Simulation summary

Ba2NdCu2NbO8 [P4/mmm, tetragonal] by DFT (r2SCAN) → effective mass of electrons 0.98 m₀
InCrSe3 [Pnma, orthorhombic] by r2SCAN+rVV10 → effective mass of electrons 2.50 m₀
Pb2SBr2 [Cmcm, orthorhombic] by r2SCAN+rVV10 → effective mass of electrons 0.39 m₀
InSbI4 [C2/m, monoclinic] by r2SCAN+rVV10 → effective mass of electrons 0.51 m₀